GGA-PBE gives Mo4GaSe8 (F-43m) (remark: doubtful) a density of states within about 0.4 eV of the Fermi level of 0.378 states/eV per atom and a spin polarisation near the Fermi level of -20.03 %.